First-principles data

Q: What does B1WC give for Zn$_4$As$_7$P in #1 (remark: doubtful: it includes the strain energy of another functional's geometry)?
A: The energy relative to the composition-weighted average of ZnP$_2$ and ZnAs$_2$ in their Pna21 forms is 7.888 meV/atom.